Compound & Space group & Theory & Formation energy [eV/atom] \\
\hline
MgPtAl & P63/mmc & PBEsol & -0.8 \\
Cs2AuCuTe2 & C2/m, monoclinic & HSE06 & -0.8 \\